DFT results

| crystal | symmetry | case | method | remark | result |
|---|---|---|---|---|---|
| tetragonal Sr3Sc2O6 | I4/mmm | V_Sr, on the 4e position, fractional coordinates 0, 0, 0.18 | r²SCAN with HSE06 band edges | further charges may be stable | zero phonon line (electron capture at charge -1) 3.24 eV; relaxation energy (electron capture at charge -1) 0.91 eV; mean phonon energy (electron capture at charge -1) 57 meV; lower bound on the Huang Rhys factor (electron capture at charge -1) 16.0; classical barrier to nonradiative capture (electron capture at charge -1) 1.50 eV; emission peak if radiative (electron capture at charge -1) 2.33 eV |
| 3R-MoSeS | R3m | F on Se's site | r²SCAN+rVV10 with HSE06 band edges | - | zero phonon line (electron capture at charge +1) 0.72 eV; relaxation energy (electron capture at charge +1) 0.23 eV; mean phonon energy (electron capture at charge +1) 21 meV; lower bound on the Huang Rhys factor (electron capture at charge +1) 10.9; classical barrier to nonradiative capture (electron capture at charge +1) 0.25 eV; emission peak if radiative (electron capture at charge +1) 0.49 eV |
| orthorhombic lanthanum gallium oxide | Pnma | Ga_La | r²SCAN with HSE06 band edges | - | zero phonon line (hole capture at charge -2) 3.46 eV; relaxation energy (hole capture at charge -2) 1.60 eV; mean phonon energy (hole capture at charge -2) 36 meV; lower bound on the Huang Rhys factor (hole capture at charge -2) 44.4; classical barrier to nonradiative capture (hole capture at charge -2) 0.54 eV; emission peak if radiative (hole capture at charge -2) 1.86 eV |
| barylite-1O (BaBe2Si2O7) | - | V_Ba | r²SCAN with HSE06 band edges | - | zero phonon line (electron capture at charge -1) 5.34 eV; relaxation energy (electron capture at charge -1) 1.39 eV; mean phonon energy (electron capture at charge -1) 91 meV; lower bound on the Huang Rhys factor (electron capture at charge -1) 15.2; classical barrier to nonradiative capture (electron capture at charge -1) 2.83 eV; emission peak if radiative (electron capture at charge -1) 3.96 eV |